DFT results

BLYP gives InGaZnO4 (R3m) (+1.5% biaxial strain in the (11-20) plane) a mh* (harmonic average over directions) of 0.903 m₀, a strain energy of 3.870 meV atom⁻¹ and a mean in-plane normal stress in the tension-positive convention of 3.353 GPa.